Simulation summary

| Formula | Case | Functional | Remark | Square root of the second central moment of the full EPR spectrum due to In, Ga and H hyperfine interactions [mT] | rms EPR linewidth ΔB_rms (whole pattern, In, Ga and H hyperfine structure, top-contributing nucleus left out) [mT] | Spin-density participation ratio normalised to a cell of about 170 atoms |
|---|---|---|---|---|---|---|
| melt-quenched amorphous InGaZnO4 (quench rate 3 K/ps) | interstitial H (charge 0; as H on metal; nearest metals Zn at 1.8 Å, Ga at 2.7 Å, Zn at 2.8 Å, Ga at 3.1 Å and Ga at 3.2 Å) | HSE06 on r²SCAN geometries | not checked against measurements; a learned potential made the glass; this form is never the stable one in HSE06 | 21.8 | 2.6 | 0.021 |